DD-PBE0 on HSE06 geometries predicts that interstitial Rh in wurtzite GaN (P63mc) (charge 0, spin 1/2, about C1 symmetry, nucleus: Ga with 4 N at 1.91 to 2.04 Å and 1 Rh at 2.50 Å, 2.5 Å from the atom with the most spin) (remark: the isotropic part lacks core polarization) has a ⁶⁹Ga isotropic hyperfine coupling of -42.5 MHz and a Ga-69 dipolar hyperfine constant A_dip (A∥ = A_iso + 2A_dip) of 4.07 MHz.